Simulation summary

Within DFT-r2SCAN, delafossite copper gallium oxide(10-10) (6.0 Å thin film) is found to have a mean distance to the nearest neighbour of 1.830 Å, a distance between the film's outermost nuclei of 5.206 Å and a shortest distance between two atoms of 1.719 Å.

A two-dimensional structure of YCuMnTe3 in Cmcm, No. 63 (2-layer stack) was studied in rVV10, where its mean distance to the nearest neighbour equals 2.746 Å, its height between the outermost atoms equals 11.64 Å and its mean spacing of the layers equals 7.277 Å.

The (110) surface of Hf4O in Fdd2 (14.9 Å film) was studied in DFT-r2SCAN, where its mean distance to the nearest neighbour equals 2.233 Å, its distance between the film's outermost nuclei equals 14.10 Å and its shortest distance between two atoms equals 2.157 Å.

A film, in (100) orientation, of HfTiC2 (roughly 10 Å in thickness, a {110} face of the cubic parent, outermost titanium substituted with molybdenum) was studied in DFT-PBEsol, where its mean distance to the nearest neighbour equals 2.114 Å, its height between the outermost atoms equals 7.853 Å and its distance from a replaced site to the nearest atom of the rest of the film equals 1.958 Å.

Sc3VRu4(1 1 0) in P4/mmm, No. 123 (6.6 Å thin film) was studied in DFT-r2SCAN, where its mean distance to the nearest neighbour equals 2.606 Å, its distance between the film's outermost nuclei equals 4.705 Å and its shortest distance between two atoms equals 2.432 Å.

Within DFT-r2SCAN, TiRh5(1 0 0) in Cmmm, No. 65 (7.6 Å thin film) is found to have a mean distance to the nearest neighbour of 2.587 Å, a distance between the film's outermost nuclei of 5.639 Å and a shortest distance between two atoms of 2.534 Å.

Within DFT-HSE06, Na3BrI2(1 0 0) in Immm, No. 71 (11.0 Å thin film) is found to have a mean distance to the nearest neighbour of 3.021 Å, a distance between the film's outermost nuclei of 9.150 Å and a shortest distance between two atoms of 2.884 Å.

Within DFT-r2SCAN, Ba2MnO4(0 0 1) in I4/mmm, No. 139 (13.1 Å thin film) (remark: not the ground state) is found to have a mean distance to the nearest neighbour of 2.157 Å, a distance between the film's outermost nuclei of 10.40 Å and a shortest distance between two atoms of 1.885 Å.

Within DFT-HSE06, InAl4As3Sb2(0 1 0) in Imm2, No. 44 (8.4 Å thin film) is found to have a mean distance to the nearest neighbour of 2.527 Å, a distance between the film's outermost nuclei of 7.131 Å and a shortest distance between two atoms of 2.422 Å.

Sc3HfCu2(1 1 0) in P4/mmm, No. 123 (6.8 Å thin film) was studied in DFT-r2SCAN, where its mean distance to the nearest neighbour equals 2.752 Å, its distance between the film's outermost nuclei equals 4.673 Å and its shortest distance between two atoms equals 2.649 Å.

Within DFT-r2SCAN, Mn3N(11-20) in P-6m2, No. 187 (5.1 Å thin film) (remark: doubtful) is found to have a mean distance to the nearest neighbour of 2.047 Å, a distance between the film's outermost nuclei of 4.662 Å and a shortest distance between two atoms of 1.899 Å.

WO3 (tungstic oxide) in Cc, No. 9 was studied in DFT-PBEsol (remark: doubtful), where its mean distance to the nearest neighbour equals 1.818 Å and its mean distance from W to its 3 nearest neighbours equals 1.819 Å.

Mg5Y(10-10) in R32, No. 155 (8.0 Å thin film) was studied in DFT-PBEsol, where its mean distance to the nearest neighbour equals 3.124 Å, its distance between the film's outermost nuclei equals 6.845 Å and its shortest distance between two atoms equals 3.057 Å.

Within DFT-HSE06, Ag2CdSiSe2Te2(1 1 0) in Fmm2, No. 42 (9.1 Å thin film) is found to have a mean distance to the nearest neighbour of 2.471 Å, a distance between the film's outermost nuclei of 9.833 Å and a shortest distance between two atoms of 2.234 Å.

Within DFT-r2SCAN, HfTiTaPd(1 1 0) in P4mm, No. 99 (6.8 Å thin film) is found to have a mean distance to the nearest neighbour of 2.708 Å, a distance between the film's outermost nuclei of 4.813 Å and a shortest distance between two atoms of 2.593 Å.

CoCu3(0 1 0) in C2/m, No. 12 (6.1 Å thin film) was studied in DFT-r2SCAN, where its mean distance to the nearest neighbour equals 2.424 Å, its distance between the film's outermost nuclei equals 4.887 Å and its shortest distance between two atoms equals 2.311 Å.

Within DFT-HSE06, RbMgCrF6(11-20) in P312, No. 149 (7.8 Å thin film) is found to have a mean distance to the nearest neighbour of 1.963 Å, a distance between the film's outermost nuclei of 7.436 Å and a shortest distance between two atoms of 1.803 Å.

The (101) surface of Y2Sc4Sn3O2 in I4/mmm (4.3 Å film) was studied in DFT-r2SCAN, where its mean distance to the nearest neighbour equals 2.402 Å, its distance between the film's outermost nuclei equals 3.195 Å and its shortest distance between two atoms equals 2.134 Å.

Within DFT-PBEsol, the (001) surface of Mg2YGa4 in C2/c (14.4 Å film) is found to have a mean distance to the nearest neighbour of 2.629 Å, a distance between the film's outermost nuclei of 13.61 Å and a shortest distance between two atoms of 2.439 Å.

TaRu3Si2(1 1 0) in P4/mmm, No. 123 (8.2 Å thin film) was studied in DFT-r2SCAN, where its mean distance to the nearest neighbour equals 2.517 Å, its distance between the film's outermost nuclei equals 6.330 Å and its shortest distance between two atoms equals 2.434 Å.

The (100) surface of Ti4MoIr3 in I4/mmm (6.6 Å film) was studied in DFT-r2SCAN, where its mean distance to the nearest neighbour equals 2.626 Å, its distance between the film's outermost nuclei equals 4.465 Å and its shortest distance between two atoms equals 2.559 Å.

A two-dimensional structure of MnTe2 (manganese ditelluride) in P-3m1, No. 164 (3-layer stack) was studied in rVV10, where its mean distance to the nearest neighbour equals 2.723 Å, its height between the outermost atoms equals 15.38 Å and its mean spacing of the layers equals 6.142 Å.

A (110) film of CrAl (about 11 Å thick, with Zn for the outermost Al) was studied in DFT-PBEsol (remark: doubtful), where its mean distance to the nearest neighbour equals 2.417 Å, its height between the outermost atoms equals 9.778 Å and its distance from a replaced site to the nearest atom of the rest of the film equals 2.538 Å.

ScInZnSe3(1 1 0) in Cmcm, No. 63 (7.5 Å thin film) was studied in DFT-HSE06, where its mean distance to the nearest neighbour equals 2.545 Å, its distance between the film's outermost nuclei equals 6.606 Å and its shortest distance between two atoms equals 2.322 Å.